First-principles data

[r2SCAN ΔSCF] low-density non-crystalline InGaZnO4 (mass density 4.75 g/cm³), O atom (neighbours Zn at 1.91 Å (which has 3 O), In at 2.10 Å (5 O), In at 2.10 Å (4 O); 2.87 Å from the defect) at an O vacancy (charge 0; the missing O was bonded to 2 In, 1 Ga and 1 Zn; nearest metals Zn at 1.8 Å, Ga at 1.9 Å, In at 2.6 Å, In at 2.6 Å and Ga at 3.3 Å) (remark: not checked against measurements; a learned potential made the glass): core-level O 1s binding-energy shift (relative to its element's mean in the defect-free film) = 0.17 eV
[PBEsol ΔSCF on r2SCAN+rVV10 geometries] amorphous SiO2 with 4.1 Si-CH3 groups/nm², O atom (in CO2; bonded to C, and to Si of the surface) of reacted CO2 (turned into C2H3O2 (with CH3 from the slab, on Si)), at a coverage of 0.69/nm² (remark: not checked against measurements; one small patch, and a learned potential made the glass; other products may be lower): core-level O 1s binding-energy shift (relative to O bonded to C in gaseous CO2) = -3.53 eV